Calculated properties

TASK run on S on Si's site with added H near the interface of pseudomorphic Si0.75Ge0.25 on Si(001), 3.3 Å into the Si0.75Ge0.25 from interface 1 (remark: one site in one model; shallow levels aren't counted) finished: stable charge state at the VBM of Si₀.₇₅Ge₀.₂₅ = 1 e, stable charge state at the CBM of Si₀.₇₅Ge₀.₂₅ = 0.00 e
DD-RSH-CAM run on trigonal YOF, point defect Br_F (remark: the carriers may be the host's own; a charge may not be stable; the host's gap may be too wide) finished: (+3/+2) defect level above the top of the valence band = 1.19 eV, (+3/+2) defect level below the bottom of the conduction band = 7.33 eV